First-principles data

At the DFT-PBEsol level, Li₂AuGa [#216] shows a compression modulus of 70 GPa.